Computed values

Calculations on RbTaSI3Cl (No. 1) with r2SCAN (remark: doubtful) yield a hole mass (harmonic mean over directions) of 1.408 m_e.

With HSE06, we obtain for MgP2O6 (C2/m) (remark: doubtful) a hole mass (harmonic mean over directions) of 1.837 m_e.

With r2SCAN, we obtain for RbVBr6 (No. 12) (remark: doubtful) a hole mass (harmonic mean over directions) of 0.814 m_e.

With MS0, we obtain for InAl3AsSb3 (No. 160) a hole mass (harmonic mean over directions) of 0.168 m_e.

With r2SCAN, we obtain for CsRbAlGaS4 (No. 5) a hole mass (harmonic mean over directions) of 1.952 m_e, a highest zone-centre vibration of the computed cell of 476.4 cm⁻¹ and an energy of mixing from CsRbAl2S4 and CsRbGa2S4 in the C2 structure of 1.351 meV/atom.

Calculations on BeZn2HgTe4 (No. 111) with TM yield a hole mass (harmonic mean over directions) of 0.205 m_e.

Calculations on TaAsO5 (No. 129) with r2SCAN (remark: doubtful) yield a hole mass (harmonic mean over directions) of 2.545 m_e.

With r2SCAN-L, we obtain for AgRhS2 (R-3m) a hole mass (harmonic mean over directions) of 0.970 m_e.

With PBEsol, we obtain for ZnZrPbO5 (No. 2) (remark: doubtful) a hole mass (harmonic mean over directions) of 2.255 m_e.

Calculations on CuYTe2 (No. 160) with r2SCAN+D3(BJ) yield a hole mass (harmonic mean over directions) of 0.349 m_e.

With optB88-vdW, we obtain for MgSiAs2 (Pna21) a hole mass (harmonic mean over directions) of 0.272 m_e.

With LDA, we obtain for ordered Cd0.2Zn0.8Te (No. 160) a hole mass (harmonic mean over directions) of 0.210 m_e.

With TASK, we obtain for CsRbCaThSe4 (No. 10) (remark: doubtful) a hole mass (harmonic mean over directions) of 1.477 m_e.

Calculations on CdZn2SeTe2 (No. 3) with r2SCAN (remark: doubtful) yield a hole mass (harmonic mean over directions) of 0.337 m_e.

With BEEF-vdW, we obtain for SbAsOS2 (No. 36) (remark: doubtful: it relaxed to a cell whose proportions differ from the given one's by over 8%) a hole mass (harmonic mean over directions) of 0.644 m_e and an energy of mixing from As2OS2 and Sb2OS2 in the Cmc21 structure of -1.027 meV/atom.

Calculations on Rb3KS2 (P-4m2) with r2SCAN yield a hole mass (harmonic mean over directions) of 2.780 m_e.

Calculations on Ca3SSe2 (No. 71) with PBEsol yield a hole mass (harmonic mean over directions) of 0.434 m_e, a shear modulus (Hill average) of 36.81 GPa, a Young's modulus (Hill average) of 90.24 GPa, a Poisson's ratio (Hill average) of 0.226 and a longitudinal speed of sound in a polycrystal of 5.431 km/s.

With PBEsol, we obtain for Cu2SiSe3 (No. 36) a hole mass (harmonic mean over directions) of 0.597 m_e, a shear modulus (Hill average) of 30.86 GPa, a Young's modulus (Hill average) of 81.47 GPa, a Poisson's ratio (Hill average) of 0.320, a longitudinal speed of sound in a polycrystal of 4.663 km/s and a transverse speed of sound in a polycrystal of 2.400 km/s.

Calculations on SrAgAsO4 (No. 63) with PBEsol yield a hole mass (harmonic mean over directions) of 1.441 m_e, a shear modulus (Hill average) of 24.56 GPa, a Young's modulus (Hill average) of 67.30 GPa, a Poisson's ratio (Hill average) of 0.370 and a longitudinal speed of sound in a polycrystal of 4.737 km/s.

Calculations on Sb2O2S (P21/m) with r2SCAN+D4 yield a hole mass (harmonic mean over directions) of 0.811 m_e.

Calculations on SrYAuSe3 (No. 63) with PBEsol yield a hole mass (harmonic mean over directions) of 0.311 m_e, a shear modulus (Hill average) of 17.46 GPa, a Young's modulus (Hill average) of 47.20 GPa, a highest zone-centre vibration of the computed cell of 189.5 cm⁻¹, a Poisson's ratio (Hill average) of 0.352 and a longitudinal speed of sound in a polycrystal of 3.322 km/s.

Calculations on AlIn2GaO6 (P-6m2) with PBEsol (remark: doubtful) yield a hole mass (harmonic mean over directions) of 1.798 m_e.

With PBEsol, we obtain for CdZn2SeTeS (Cm) a hole mass (harmonic mean over directions) of 0.239 m_e, a shear modulus (Hill average) of 22.29 GPa, a Young's modulus (Hill average) of 59.16 GPa, a Poisson's ratio (Hill average) of 0.327 and a longitudinal speed of sound in a polycrystal of 4.017 km/s.

Calculations on Mg3ScGaO6 (R3m) with SOGGA yield a hole mass (harmonic mean over directions) of 1.206 m_e.

Calculations on Na3Sr3P2Sb (No. 189) with mBEEF yield a hole mass (harmonic mean over directions) of 0.469 m_e.

With AM05, we obtain for Na4Be4As3P (I4mm) a hole mass (harmonic mean over directions) of 0.294 m_e.

With PBEsol, we obtain for Sr3SSe2 (No. 71) a hole mass (harmonic mean over directions) of 0.435 m_e, a shear modulus (Hill average) of 31.02 GPa, a Young's modulus (Hill average) of 76.61 GPa, a Poisson's ratio (Hill average) of 0.235 and a longitudinal speed of sound in a polycrystal of 4.519 km/s.

Calculations on Cd2HfO4 (C2/m) with r2SCAN yield a hole mass (harmonic mean over directions) of 1.690 m_e.

With rMGGAC, we obtain for Cs2TeCl2Br4 (No. 139) a hole mass (harmonic mean over directions) of 1.354 m_e.

With r2SCAN, we obtain for ordered Rb0.75Na0.25I2 (No. 8) (remark: doubtful) a hole mass (harmonic mean over directions) of 0.489 m_e.

With r2SCAN, we obtain for RbKBaSrBr6 (No. 146) (remark: doubtful) a hole mass (harmonic mean over directions) of 1.528 m_e.

Calculations on In6P4SbAs (No. 8) with TASK yield a hole mass (harmonic mean over directions) of 0.166 m_e.